First-principles data

| Crystal | Symmetry | System | Method | Theoretical band gap [eV] |
|---|---|---|---|---|
| ordered Ga₀.₅Al₀.₅P₀.₅As₀.₅ | P3m1, no. 156 | -0.5% (0001) biaxial strain | GW (G0W0@PBE) | 1.69 |
| MoCo3 | Pm-3m | - | rSCAN | 0.00 |
| Hf₅SnN₈ | R3̄m, no. 166 | -1% (0001) biaxial strain | PBE | 1.41 |
| tetragonal lead titanium oxide | P4mm, no. 99 | -3% (001) biaxial strain | GW (G0W0@PBE) | 3.40 |
| α-sodium metaaluminate | - | -2.4% (0001) biaxial strain | HSE06@PBE | 6.72 |
| AlCuPt | P3m1, no. 156 | at 9 GPa | PBEsol+SOC | 0.00 |
| ordered Na₂Mo₀.₅W₀.₅O₄ | F4̄3m, no. 216 | - | r2SCAN | 4.92 |
| ordered Ti₀.₅Zr₀.₅Ge | Cmmm, no. 65 | at 5 GPa | PBE | 0.00 |